Computed values

| crystal | case | theory | remark | σ<sub>surf</sub> along the 5.18 Å cell vector (tension-positive convention) [N/m] | absolute off-diagonal component of the surface stress tensor, with one axis along the 5.18 Å cell edge [N/m] |
|---|---|---|---|---|---|
| freestanding HfO<sub>2</sub> membrane with (-101) faces and 8 cation layers, derived from the monoclinic P21/c polymorph | with 5 H2O taken up on each face per 35 Å² cell | r²SCAN+rVV10 | not checked against measurements | -0.27 | 0.01 |